Calculated properties

Crystal, Space group, Method, Result
intermetallic Cu2Al5, No. 2, DFT (LDA), lattice constant a 2.718 angstrom; cell parameter along the b axis 6.057 angstrom; c-axis length 6.512 angstrom
ordered Na0.75Li0.25C, No. 25, DFT-PBE, static dielectric constant κ 8.2